HSE06 on r2SCAN+rVV10 geometries run on isolated slab with 6 metal-atom layers built from bulk antipolar Pbca HfO2 in the (100) orientation, hkl in the 10.0 × 5.2 × 5.0 Å cell setting, O → 2 F substitution at a coverage of 1 per 26 Å² on each surface (remark: not checked against measurements; the bare film is only metastable) finished: E_sub per substitution of 2 F for one O on the pristine slab, using HF and producing H2O (negative when energetically favoured) = -2.506 eV, ionisation energy minus that of the adsorbate-free film (taken from the bulk valence band edge, mean of both sides) = 1.33 eV
r2SCAN+rVV10 run on a free-standing (101) film of 5 cation layers cut from tetragonal (P42/nmc) Hf0.5Zr0.5O2, indexed on a 3.6 × 3.6 × 5.2 Å cell, Hf and Zr in alternate planes, with 4 HF taken up on each face per 45 Å² cell (remark: not checked against measurements; the bare film is only metastable; it may have no barrier to the lower form; only metastable) finished: adsorption energy per HF relative to the bare film (negative if favorable) = -1.721 eV